Computed values

DFT-PBEsol run on W24Mo7Sn (Fm-3m) finished: formation energy = 0.04 eV per atom
DFT-r2SCAN run on Ni5InAl2 (Cmmm), (110) surface plane, nonmagnetic calculation finished: work function = 4.65 eV
DFT-r2SCAN run on TlZrTe2 (P-3m1), (0001) surface plane finished: adsorption energy of H by r2SCAN = 0.52 eV
B3LYP run on Cd11Ga(CN2)12 (C2/m) finished: density = 4.53 g/cm³, energy above competing phases = 138 meV/atom